Simulation summary

FeCo3 (space group P-3m1), P-3m1 order with 25% unlike pairs by DFT-r2SCAN (remark: doubtful: it includes the strain energy of another functional's geometry) → energy relative to the P6̄m2 ordering -10.40 meV atom⁻¹